Simulation summary

crystal	space group	case	method	remark	substitutional energy [eV]
trigonal Au₃CsS₂	P3̄m1, No. 164	chlorine atom occupying a sulfur lattice site (Cl_S), 1 in 12	DFT (PBEsol)	-	0.7
rhombohedral ordered Zn₀.₅Cd₀.₅Te	R3m, No. 160	silver atom occupying a zinc lattice site (Ag_Zn), 1 in 7	SevenNet-l3i5 (machine-learned potential)	-	0.7
monoclinic PdCaSi	P2₁/c, No. 14	platinum atom occupying a palladium lattice site (Pt_Pd), 1 in 8	BEEF-vdW	doubtful: it includes the strain energy of another functional's geometry	-0.6
magnesium metagermanate ilmenite	-	tellurium atom occupying a magnesium lattice site (Te_Mg), 1 in 8	DFT (PBEsol)	-	8.5
trigonal SnGeSi₄	P3m1, No. 156	arsenic atom occupying a tin lattice site (As_Sn) (next to 1 Ge and 3 Si), 1 in 6	DFT (LDA)	doubtful: it includes the strain energy of another functional's geometry	0.0
orthorhombic Al₇P₂As₅	Imm2, No. 44	silicon atom occupying an arsenic lattice site (Si_As) (site 3 of 3), 1 in 10	DFT (r2SCAN)	-	2.6
cubic InPd₃	Pm3̄m, No. 221	beryllium atom occupying an indium lattice site (Be_In), 1 in 8	DFT (r2SCAN)	-	1.7
rhombohedral NbTi₄C₃N₂	R3̄m, No. 166	vanadium atom occupying a titanium lattice site (site 1 of 2), 1 in 16	PET-OMat-S (machine-learned potential)	-	1.2